DFT-PBEsol gives SbRh3 [Pm-3m] a lowest optical phonon frequency at Γ (imaginary shown as negative) of 123.0 cm^-1.

r2SCAN+SOC predicts that CuAu3Sb8 [C2/m] has an average volume per atom of 25.5 Å³ per atom.

r2SCAN0 gives Cs2RbTlCl4 [I4/mmm] (+2% uniaxial strain along [001]) a calculated band gap of 5.96 eV.

PET-OMat-S (machine-learned potential) predicts that Ga2AlP2As [I-4m2] has an average volume per atom of 21.8 Å³ per atom.